DFT results

r2SCAN run on amorphous In-Ga-Zn oxide (In:Ga:Zn = 4:2:3), In atom (bonded to 5 O and 1 H; to 5 O without the defect; 1.93 Å from the defect) at interstitial H (charge -1; as H on metal; nearest metals In at 1.9 Å, In at 1.9 Å, Ga at 2.8 Å, Ga at 2.9 Å and In at 3.2 Å) (remark: not checked against measurements; a learned potential made the glass; usually not the lowest form at this charge; without the cell's charged background, about 0.2 eV higher per unit of positive charge; with the core hole its sign may differ) finished: initial-state In 1s binding-energy shift (relative to its element's mean in the defect-free film) = -0.26 eV, initial-state In 1s binding-energy shift (relative to the same atom without the defect) = -0.18 eV
r2SCAN+rVV10 run on SnCl4 adsorbed on Si(100)-(2×1), with one H on each dimer atom, coverage 0.85 per nm², intact (remark: at best metastable, as a reacted form is lower in r2SCAN+rVV10) finished: net Bader charge on the adsorbate = -0.03 e, vacuum level shift on adsorption = 0.09 eV
transition-state theory on rev-vdW-DF2//r2SCAN+rVV10 run on clean (100)-oriented TiN surface, reaction Mo(MeCp)(CO)2(NO) → O* + C8H7MoNO2* (Mo(MeCp)(CO)2(NO) = dicarbonyl(methylcyclopentadienyl)(nitrosyl)molybdenum) at a full inhibitor layer of bis(dimethylamino)dimethylsilane (bound by SiMe2(NMe2)2 → SiC4H12N* + C2H6N*; 1.1 per nm²), supercell area 1.78 nm², p_gas = 10 Pa (remark: not checked against measurements; from a constrained structure, not a true saddle; its electronic state is in doubt; the rate leaves out the wait in a deeper state, so may be far too fast; the top may be a constrained point on the way into the layer; with estimated vibrations) finished: log10 of the net rate per site in s⁻¹, ignoring competing reactions (150 °C) = -3.1, log10 of the net rate per site in s⁻¹, ignoring competing reactions (250 °C) = -3.1, log10 of the net rate per site in s⁻¹, ignoring competing reactions (350 °C) = -3.0
transition-state theory on optB88-vdW//r2SCAN+rVV10 run on hydroxylated m-ZrO₂(-111) with 4.5 bridging OH/nm², reaction O-[C4H12NSi]* + MoO2Cl2 → O-MoOCl2(O[C4H12NSi])* at a full inhibitor layer of bis(dimethylamino)dimethylsilane (bound by SiMe2(NMe2)2 + H* → SiC4H12N* + C2H7N; 2.3 per nm²), less one molecule per cell,, supercell area 1.33 nm², p_gas = 10 Pa (remark: not checked against measurements; other bonds change too; the product can fall back, so it assumes a further step that takes 1 s; with estimated vibrations) finished: log10 of the net rate per site in s⁻¹, ignoring competing reactions (250 °C) = -18.3, log10 of the net rate per site in s⁻¹, ignoring competing reactions (400 °C) = -14.2, log10 of the net rate per site in s⁻¹, ignoring competing reactions (550 °C) = -11.7
HSE06 run on hafnon (hafnium silicate), pair made of an oxygen-site vacancy and a boron atom occupying a silicon lattice site, lowest-energy structure taken separately for each charge (remark: the supercell may bias an open shell's anisotropy; not checked against measurements) finished: lowest principal value of the elastic dipole (positive if it expands the crystal) (charge +2, Fermi level at the valence band top) = -8.1 eV, middle principal value of the elastic dipole (positive if it expands the crystal) (charge +2, Fermi level at the valence band top) = -3.4 eV, highest principal value of the elastic dipole (positive if it expands the crystal) (charge +2, Fermi level at the valence band top) = 5.7 eV
HSE06 (relaxed in HSE06) run on O_i in a-InGaZnO₄ (quench rate 3 K/ps), at a site where it rests at charge 0 as a peroxide ion, with O bonded to Zn at 2.08 Å, Ga at 2.20 Å, Zn at 2.21 Å, and O bonded to Ga at 1.93 Å, In at 2.20 Å (remark: a learned potential made the glass; not checked against measurements, and a related check on crystals missed; the RPA puts such levels lower in energy; one site in one model) finished: transition level below conduction band (0/-2) = 0.75 eV
r2SCAN run on 4H-silicon carbide, pair made of a fluorine interstitial defect and an arsenic atom occupying a silicon lattice site, lowest-energy structure taken separately for each charge (remark: not checked against measurements) finished: lowest principal value of the elastic dipole (positive if it expands the crystal) (charge 0) = 14.2 eV, middle principal value of the elastic dipole (positive if it expands the crystal) (charge 0) = 15.4 eV, highest principal value of the elastic dipole (positive if it expands the crystal) (charge 0) = 16.2 eV
r2SCAN ΔSCF run on amorphous In-Ga oxide (In:Ga = 1:5), O atom (neighbours Ga at 1.83 Å (which has 4 O), Ga at 1.90 Å (4 O), Ga at 2.05 Å (4 O); 2.29 Å from the defect) at an O vacancy holding one H (charge -1; as H on metal; the missing O was bonded to 3 Ga; nearest metals Ga at 1.8 Å, Ga at 1.9 Å, Ga at 2.2 Å, Ga at 3.3 Å and Ga at 3.9 Å) (remark: not checked against measurements; a learned potential made the glass; metals trap two of the electrons, and in HSE06 such forms are almost never as stable as charge +1; without the cell's charged background, about 0.2 eV higher per unit of positive charge) finished: core-level O 1s binding-energy shift (relative to its element's mean in the defect-free film) = 0.14 eV
transition-state theory on r2SCAN+rVV10 run on amorphous Si₃N₄ film surface with NH₂ and NH site densities of 4.3 and 4.3 nm⁻², respectively, reaction [C4H10N]H* + HfCp(NMe2)3 → [C4H10N]Hf(C5H5)(NMe2)2* + HNMe2 (HfCp(NMe2)3 = (cyclopentadienyl)tris(dimethylamido)hafnium) at a full inhibitor layer of butylamine (bound by BuNH2 → C4H11N*; 1.7 per nm²), supercell area 1.16 nm², p_gas = 10 Pa (remark: not checked against measurements; an unconfirmed saddle; its edge-sharing tetrahedra may be unusually reactive; one patch of a glass that a learned potential made; other bonds change too; the slab has a lower form; with estimated vibrations) finished: Arrhenius activation energy of the reaction from the adsorbed state (250 °C) = 0.91 eV, log10 of the prefactor of the reaction from the adsorbed state in s⁻¹ (250 °C) = 11.9, log10 of the rate constant of the reaction from the adsorbed state in s⁻¹ (250 °C) = 3.1, log10 of the reaction probability per collision (250 °C) = -6.9
HSE06 + Boltzmann transport with a constant mean free path run on Cr3Si-type Nb₃Os, structure optimized with r2SCAN (remark: not checked against measurements) finished: transverse orbital magnetoresistance Δρ/ρ (averaged over three axes, with field times mean free path at 100 T nm) = 1.3 %, transverse orbital magnetoresistance Δρ/ρ (averaged over three axes, with field times mean free path at 1000 T nm) = 48 %, longitudinal orbital magnetoresistance Δρ/ρ (averaged over three axes, with field times mean free path at 100 T nm) = 0.76 %, longitudinal orbital magnetoresistance Δρ/ρ (averaged over three axes, with field times mean free path at 1000 T nm) = 16 %
RPBE//rev-vdW-DF2 run on COOH adsorbed on Mo(110) precovered with 5.3 Br per nm², 1.12 nm² cell (remark: the same calculation in rev-vdW-DF2 missed its lab check on clean surfaces; the layer rearranges into a higher form than its reference, and a lower one may exist) finished: formation energy (against H2O(g), CH4(g) and H2(g)) = 2.12 eV, change in adsorption energy from the clean surface (positive if weaker) = 0.58 eV
r2SCAN+rVV10 run on SiO₂(0001) (α-quartz, 9.7 geminal SiOH/nm²), etch step (*O)2SiF2 + CF2(g) → (*O)SiF2-CF2-*O (CF2 inserting into the Si-O back bond), 1.44 nm² supercell finished: length of the new Si-C bond in the product = 1.88 Å, length of the new O-C bond in the product = 1.38 Å
r2SCAN run on monoclinic HfO2 in P21/c, Si on Hf's site next to interstitial H, charge -1, C1 symmetry, local vibrational mode: the 3rd highest of 6 (remark: its lab check passed, but had no case like this) finished: harmonic wavenumber = 948 cm-1, harmonic wavenumber (³⁰Si in place of ²⁸Si at the defect's Si) = 945 cm-1
ωB97M-V//ωB97X-D3(BJ) run on gaseous InCl2Br, name: bromodichloroindium finished: Br 4p share of the orbital emptied by vertical ionization = 92 %, Cl 3p share of the orbital emptied by vertical ionization = 6 %, root-mean-square radius of the orbital emptied by vertical ionization = 1.6 Å
transition-state theory on PBE0-D3(BJ) run on gas-phase reaction W(OMe)6 + NH3 → W(NH2)(OMe)5 + MeOH (remark: not checked against measurements; the barrier from the reactants' complex may be much higher) finished: log10 of the rate per molecule in s⁻¹ under 100 Pa of the co-reactant (200 °C) = -8.7, log10 of the rate per molecule in s⁻¹ under 100 Pa of the co-reactant (300 °C) = -6.9, log10 of the rate per molecule in s⁻¹ under 100 Pa of the co-reactant (400 °C) = -5.6
PBE0-D3(BJ)//ωB97X-D3(BJ) run on gaseous WFCl, name: chlorofluorotungsten (remark: not checked against measurements; a ground state's spin is unsure) finished: adiabatic ionization energy = 8.06 eV, vertical electron affinity = 1.29 eV, adiabatic electron affinity = 1.63 eV, anion vertical detachment energy = 1.74 eV